DFT results

With DD-PBE0 on HSE06 geometries, we obtain for a technetium substitutional on gallium in gallium nitride (GaN) (charge +1, spin 1/2, about Cs symmetry, nucleus: Ga with 4 N at 1.94 to 1.98 Å, 3.26 Å from the atom with the most spin) a ⁶⁹Ga nuclear quadrupole coupling eQV_zz/h of 11.3 MHz and a Voronoi atomic spin population ρ of 0.007 electrons. With r2SCAN+rVV10, we obtain for zb-BeO:Zn with Zn on 33.3% of cation sites (zero stress, one Be32Zn16O48 special quasirandom structure (SQS)) an effective coordination number (ECN) of Be of 3.9, a mean bond distance of Be to its bonded neighbours of 1.668 Å, an effective coordination number (ECN) of Zn of 4.0, a mean bond distance of Zn to its bonded neighbours of 1.931 Å, an effective coordination number (ECN) of O of 3.4 and a mean bond distance of O to its bonded neighbours of 1.706 Å. Calculations on the band of the bend of OH bonded to three La (mixed with the Hf-O stretch of O bonded to Hf and three La; skeletal bend at La bonded to eight O; the 2nd highest in wavenumber of 3 such; one mode per cell) at the reacting site after the step O-HfCl3* + H2O → O-HfCl2(OH)* + HCl (earlier: HfCl4 binds at O-H and loses Cl as HCl) on hydroxylated hexagonal La2O3(0001) surface with 10.0 OH/nm² (in-plane cell area of 1.2 nm²) with rev-vdW-DF2 (remark: not checked against measurements; one of several forms of this termination; the product may have lower forms; less sure, as it couples to atoms that were held) yield an IR intensity per cell with the field normal to the surface of 56 km/mol. Calculations on Sn segregated to the Σ3 (112)[1-10] coherent twin STGB in body-centred cubic W (taking the place of tungsten atoms, 8.13 solute atoms per square nanometre) with PBEsol + Landauer transport (remark: the same calculation in r2SCAN missed its lab check on pure metals' clean boundaries; may not be converged) yield a ΔRA relative to the clean boundary of 1.12 fΩ m², a Sharvin-corrected specific resistance of 2.09 fΩ m², a mean electron reflection probability of 65.8 % and a Landauer G/A of 0.3152 ×10¹⁵ S/m². Calculations on the oxygen–hydrogen complex (O(i)–H(i)) in monoclinic HfO2 in P2_1/c (net magnetization 1 μB (q = -2), 0 μB (q = -3), metastable geometry for q = -2) with r2SCAN meta-GGA (remark: one charge is never the lowest (negative U); the pair isn't bound at some charges) yield a ΔQ (-2/-3) of 3.04 amu^½ Å and a maximum displacement of any atom between the q = -2 and q = -3 geometries of 0.40 Å. With r2SCAN on r2SCAN+rVV10 geometries, we obtain for a free-standing (001) film of 6 cation layers cut from polar orthorhombic (Pca21) ZrO2 (polar axis c, 1×2 cell, with 2 × (OH⁻ added on the positive face and H⁺ added on the negative face), doped with 1 Ta for Zr and 1 N for O per 53 Å² cell, dopants in the middle layers) (remark: not checked against measurements; sensitive to the arrangement of H; its sign can depend on which middle layer the dopants took) a dopant-induced shift in the vacuum-level step ΔE_vac (P+ surface minus P− surface) of -0.08 eV. With r2SCAN meta-GGA, we obtain for the yttrium–nitrogen complex (YZr–NO) in monoclinic ZrO2 in P2_1/c (minimum-energy configuration at every charge state) (remark: its two charges lie on unlike sites or axes; not checked against measurements) a (3+/+) CTL above the VBM of 0.89 eV, a ∂(ε(+3/+1) − E_VBM)/∂P of -11 meV/GPa and a pressure derivative of the (+3/+1) level depth below the conduction-band minimum of 12 meV/GPa. Calculations on the etch reaction MnCl2(s) + THF(g) → MnCl2(THF)(g) of bulk crystalline MnCl2 in R-3m with ωB97M-V//r2SCAN+rVV10 (remark: only r2SCAN+rVV10 has a lab check's verdict) yield an overall reaction energy per removed atom of 1.38 eV. Calculations on a Pca2_1 Hf0.5Zr0.5O2 (101) slab in vacuum (8 cation layers) (polar axis c, Hf and Zr in alternate planes, with 1 × (O replaced by N on the positive face and H⁺ added on the negative face) per 37 Å² cell) with r2SCAN on r2SCAN+rVV10 geometries (remark: not checked against measurements; the bare film is only metastable) yield a reaction energy ΔE_r of the bare film with NH3, releasing H2O, per pair of charges placed on the faces (negative if exothermic) of 0.237 eV. With r2SCAN with half a core hole, we obtain for an O atom (neighbours Zn at 1.92 Å (which has 4 O), Zn at 1.97 Å (4 O), Zn at 1.98 Å (5 O), Zn at 2.25 Å (5 O)) in amorphous gallium-zinc oxide (1:5 Ga:Zn) (lower-energy rearrangement of defect-free quenched sample 7, with a broadening of 1 eV, photon energies calibrated to the peak measured for ZnO) (remark: such values missed their lab check; a learned potential made the glass) an O K-edge onset energy (σ = 0.25 Mb) of 531.73 eV, a spectral centroid E_c of the oxygen K-edge absorption in the range 528 to 548 eV of 538.96 eV, an O K-edge XANES peak energy (peak 1 of 3) of 534.5 eV, an O K-edge XAS peak position (peak 2 of 3) of 541.9 eV and an O K-edge XAS peak energy E_peak (3rd of 3) of 545.0 eV. Calculations on SiHCl2* on Mo3Si(110) (Si-terminated) with 7.4 Br per nm² pre-adsorbed (in-plane cell area 1.35 nm²) with rev-vdW-DF2 (remark: this method missed its lab check on clean surfaces; an adsorbed state may be short-lived) yield a reaction energy to form it from the gases HCl, SiH4 and H2 of -0.85 eV and a coverage-induced change in adsorption energy from the clean surface (positive if weaker) of 2.01 eV. Calculations on a surface Mo atom (bonded to 10 Mo, and to C of the adsorbate; 0.1 Å above the adsorbate-free surface's top heavy atom; one of 2 alike) beside intact adsorbed C2H2 on bare Mo(110) (coverage 0.89 per nm²) with r2SCAN+rVV10 yield a smallest bond length d(Mo–Mo) of 2.69 Å, a longest Mo-Mo bond distance of 3.14 Å and a bond length between surface Mo and adsorbate C of 2.15 Å. Calculations on an In atom (bonded to 5 O at 2.08 to 2.31 Å) in amorphous indium gallium zinc oxide with an atomic ratio of In:Ga:Zn = 3:2:1 (quenched structure 7, no defects) with LAK on r2SCAN geometries (remark: such values missed their lab check, which had only other elements; a learned potential made the glass; the sign means little, as η is near 1) yield a C_Q (e²qQ/h) of ¹¹⁵In of 252 MHz. With r2SCAN meta-GGA, we obtain for Ni substituting for Ru at the Σ9 (221)[1-10] symmetric tilt grain boundary in CsCl-type RuAl (one solute atom per 0.80 nm²) (remark: not checked against measurements) a ΔE_seg for the lowest-energy segregation site, bulk RuAl substitutional reference (negative = attractive) of 0.01 eV. Calculations on Mg on C's site next to O on C's site in C in Fd-3m (in its lowest form at each charge) with DD-r2SCAN (remark: the spin is unsure) yield an Ω_rel at q = 0 of 12.0 Å3, a minimum dE_f/dε over defect orientations for biaxial tensile strain in the (001) plane, charge state 0 of -695 meV/%, a maximum dE_f/dε over defect orientations for biaxial tensile strain in the (001) plane, charge state 0 of -494 meV/%, a strain sensitivity of the defect formation energy under [110] uniaxial tensile stress, signed minimum over orientations (q = 0) of -365 meV/% and a dE_f/dε for uniaxial stress ∥ [110] (ε > 0 in tension, q = 0, max. over orientations) of -200 meV/%. Calculations on the reaction S-S + H2O → S-OH + H-S of one molecule with one S-S bond in a-GeS2 (at one 2.05 Å bond picked for a low product, with the attacked S bonded to 2 S, and the leaving S to 1 S and 1 Ge at an angle of 98° to the bond) with r2SCAN+rVV10 (remark: this method missed its lab check on reaction energies; a learned potential made the glass) yield a ΔG_rxn (25 °C, each gas at 1 bar) of 0.99 eV, a ΔG_rxn (400 °C, each gas at 1 bar) of 1.54 eV and a ΔG_rxn (900 °C, each gas at 1 bar) of 2.22 eV.